Crystal, Case, Theory, Remark, net charge on the attacked Al by Bader partitioning [e], Bader charge on the leaving O atom [e], Partial charge (Bader) on the molecule's N [e], Bader charge on the transferred H atom [e]
amorphous phase of Al2O3, "reaction Al-O + NH3 → Al-NH2 + H-O of one molecule with one Al-O bond, at one 1.91 Å bond picked as typical, with the attacked Al bonded to 5 O, and the leaving O to 4 Al at angles of 91°, 92° and 156° to the bond, at the transition state", r2SCAN+rVV10, a learned potential made the glass; other bonds change too; the attacked bond doesn't fully break, 2.50, -1.56, -1.55, 0.60